Computed values

1. substitutional Ru on a Mo site at the tetragonal MoSi₂(110)/β-Si₃N₄(0001) coincidence interface, solute coverage 1 atom per 0.53 nm², 3:1 coincidence cell, 29.9° rotation, Si₃N₄ strained 3.1% and 2.8%: RPBE (remark: the same calculation in r2SCAN missed its lab check; an idealized interface, with no sites tried inside the Si3N4; the fracture surfaces are metastable) Rice-Wang embrittlement energy per solute atom, signed negative for embrittlers and positive for cohesion enhancers, solute ending up on the MoSi₂ fracture surface 0.60 eV
2. H loss from Nb(CH₃)₃Cl₂* to give Nb(CH₂)(CH₃)₂Cl₂* and H* on the Si-terminated (101̄2) facet of NbSi₂ already carrying 7.8 Cl adatoms per nm², simulation cell of 1.53 nm² in the surface plane: optB88-vdW//rev-vdW-DF2 (remark: the same calculation in rev-vdW-DF2 missed its lab check on clean surfaces' barriers; the layer has a lower arrangement that the search missed; the surface itself rearranges; the layer rearranges into a higher form than its reference, and a lower one may exist) E_a,app (from the gas-phase reactant) 1.37 eV
3. β-Si3N4(10-10) with 4.5 NH2 and 4.5 NH per nm², after replacing 3.0 NH2 per nm² by Cl, 1.32 nm² cell: r²SCAN+rVV10 average Bader charge, before surface modification, on surface Si atoms that receive 1 added Cl 3.21 e, Q_Bader (mean, after modification) of surface Si bonded to 1 added Cl 3.17 e, mean d(Si–N) of intact back bonds, pre-modification, surface Si receiving 1 added Cl 1.733 Å, post-modification average Si–N back-bond distance (unbroken bonds) at surface Si sites with 1 added Cl 1.720 Å
4. bare Mo(110), band of the rock of CH3 bonded to C (mixed with the twist of CH2 bonded to C and three Mo; the lower in wavenumber of 2 such; one mode per cell) at the reacting site before the step Et* + H* → C2H6 (earlier: C2H6 dissociates at a bond to H), 1.1 nm² cell: GGA-PBEsol (remark: not checked against measurements) surface-normal component of the infrared intensity per cell 0.0 km/mol
5. baddeleyite (zirconia), Si atom occupying a Zr lattice site adjacent to a N atom occupying an O lattice site, charge -1, at a 4-fold site of O, C1 symmetry, local vibrational mode: the highest of 3, mainly a stretch of O-Si: PBEsol at r²SCAN's lattice (remark: its lab check passed, but had no case like this) harmonic vibrational frequency 838 1/cm
6. bare Co(0001), ordered monolayer of the phosphonic acid C10H6F17O3P (R-PO(OH)2 → RPO3H* + ½ H2, R = 1H,1H,2H,2H-perfluorodecyl), 3.17 molecules per nm², 1 per cell: rev-vdW-DF2 (remark: this kind of calculation missed its lab check; such tilts were far too large) θ_tilt of the chains (vs surface normal) 43 degrees
7. SiO2 on Si(111), O dangling bond (backed by one Si) (charge +1; 4.2 Å into the amorphous SiO2 from the interface; nearest its centre are O at 0.0 Å, Si at 1.6 Å and Si at 1.6 Å) in a stack: PBEsol on HSE06 geometries (remark: atoms' shifts narrowly missed their lab check; one small model of the interface; atoms move off their sites; the defect has rebonded away from its first site) O 1s ΔBE due to the defect (initial state, single atom, r = 0.0 Å from the defect centre) 0.36 eV, change in Si 2p binding energy on introducing the defect (initial-state model, single atom, lower in value of 2 kinds of site 1.6 Å from the defect centre) 0.47 eV, defect-induced initial-state Si 2p binding-energy shift for one atom 1.6 Å from the defect center (higher-valued of 2 site types at that distance) 0.68 eV, O 1s ΔBE due to the defect (initial state, single atom, r = 2.6 Å from the defect centre) 0.18 eV, defect-induced O 1s BE shift without final-state effects (mean of 2 atoms 2.7 Å from the defect center, lower signed value of the 2 site types there) 0.16 eV, defect-induced initial-state O 1s binding-energy shift for one atom 2.7 Å from the defect center (higher-valued of 2 site types at that distance) 0.21 eV
8. Sr-doped tetragonal (P42/nmc) Hf₀.₂₅Zr₀.₇₅O₂ with Sr on 6.25% of cation sites and compensating vacancies on 3.12% of O sites, σ = 0, single SQS configuration, Zr₂₃Hf₇Sr₂O₆₂: r²SCAN+rVV10 (remark: the tetragonal cell is distorted, and is tetragonal only on average; nearer to cubic than to tetragonal) mean Born effective charge on Sr atoms 2.56 e, mean Born effective charge on Zr atoms 5.40 e, mean Born effective charge on Hf atoms 5.27 e, mean Born effective charge on O atoms -2.68 e
9. single Au atom adsorbed on monolayer 1T-HfSe₂: rev-vdW-DF2 (remark: the same calculation in r2SCAN+rVV10 missed its lab check on barriers) lowest-barrier direction's hop activation energy 0.155 eV
10. amorphous In-Ga-O with In:Ga = 2:1, Ga atom (bonded to 5 O; 3.08 Å from the defect) at an O vacancy (charge +2; the missing O was bonded to 3 Ga; nearest metals Ga at 2.2 Å, Ga at 2.5 Å, Ga at 2.6 Å, Ga at 2.8 Å and Ga at 3.1 Å): r²SCAN (remark: not checked against measurements; a learned potential made the glass; the structure isn't a minimum in HSE06; without the cell's charged background, about 0.2 eV higher per unit of positive charge; with the core hole its sign may differ) Ga 1s binding energy shift in the initial-state approximation, relative to the Ga mean in the pristine film 0.08 eV, initial-state ΔBE(Ga 1s) vs. the same atom without the defect 0.09 eV
11. In₂O₃(111) (bixbyite, hydroxylated, bridging OH: 3.4 nm⁻²), C atom (in C2F3O2; bonded to 2 O and C) of the adsorbed product of the step OH* + CF3COOH → O2CCF3* + H2O, at a coverage of 0.56/nm²: r²SCAN ΔSCF on r²SCAN+rVV10 geometries (remark: its lab check passed, but had no case like this; the product may have lower forms; less sure, as electrons probably drifted into a level that the hole pulls down) C 1s core-level binding energy (CLBE, from the surface's pre-adsorption vacuum level, aligned to one measured peak) 293.37 eV
12. luzonite Ga3AlAs4 (P-43m), Ru on Al's site, an ordered alloy: HSE (remark: less sure for a partly filled d or f shell; a charge may not be stable) (-/2-) CTL above the VBM 1.59 eV, (-/2-) CTL below the CBM 0.09 eV